Simulation summary

[MACE-MPA-0+D3(BJ) (machine-learned potential)] monoclinic Ag₂CdSiSeTe₃ (space group Cm, No. 8): volume = 29.5 Å³/atom
[PET-OMat-S+D3(BJ) (machine-learned potential)] monoclinic ordered In₀.₈Ga₀.₂P₀.₂Sb₀.₈ (space group Cm, No. 8): volume = 31.7 Å³/atom
[HSE06] monoclinic Al₅GaPAs₂Sb₃ (space group Cm, No. 8): volume = 25.5 Å³/atom
[PET-OMat-S+D3(BJ) (machine-learned potential)] CdHg6SeTe4S2 (space group Cm): volume = 31.4 Å³/atom